V_N× in Sc₂Zr₃N₄ (space group No. 164) (N-rich) was studied in r2SCAN, where its defect formation energy equals 4.3 eV.

The (112) face of BaCdTl₃ (space group No. 107) was studied in r2SCAN, where its adsorption energy of intact H₂ (r²SCAN) equals -0.08 eV.

Within HSE06, Mg3BiSb (space group P3m1) is found to have a theoretical lowest direct bandgap of 1.02 eV and a theoretical band gap including spin-orbit coupling of 0.05 eV.

Fe₅Co₄ (space group No. 139) was studied in r2SCAN, where its formation energy from the elements equals -0.2 eV atom⁻¹.

Within r2SCAN, LaRh3 (space group P63/mmc) is found to have a formation energy from the elements of -0.6 eV atom⁻¹.

orthorhombic YMnO3 (space group Pnma) was studied in r²SCAN+U, where its surface oxygen vacancy formation energy equals 3.79 eV.

Within r²SCAN+rVV10, NiAs-type CuSn (remark: with most of the surface rearranged) is found to have an elongation of the equilibrium crystal shape of 1.15, a flatness of the Wulff construction of 1, an area-averaged γ of the equilibrium crystal shape (ECS) of 1.00 J m-2, a formation energy of a 5 nm nanoparticle of 0.129 eV atom⁻¹ and a sphericity of the Wulff shape of 0.95.

Sc2Rh3In (space group P-3m1) was studied in r2SCAN, where its modulus of rigidity (G) equals 71.6 GPa and its E-modulus equals 187 GPa.

Ru₁₁ReO₄₈ (space group No. 1) was studied in r²SCAN+rVV10 (remark: the magnetic order is undecided), where its total magnetic moment per atom equals 0.0 μB per atom.

CsTbSe₄ (space group No. 125) was studied in r2SCAN, where its cell volume per atom equals 30 Å³/atom.

Within HSE06, ordered Ga₀.₂₅Al₀.₇₅N (space group No. 8) is found to have a Nv*K* (electrons, HSE06) of 1, a minimum eigenvalue of the electron effective mass tensor at the HSE06 level of 0.28 m_e, a HSE06 conduction-band effective mass in the heavy-mass direction of 0.30 m_e, a smallest HSE06 direct gap between the first and second conduction bands near the band edge of 1.21 eV, an assured HSE06 conduction-band complexity factor of 1 and an assured electron DOS mass mde calculated with the HSE06 hybrid functional of 0.29 m_e.

Within r2SCAN, the (100) surface of Fe3Ni6Ga (space group P21/m) is found to have a specific surface energy of 2.2 J m-2.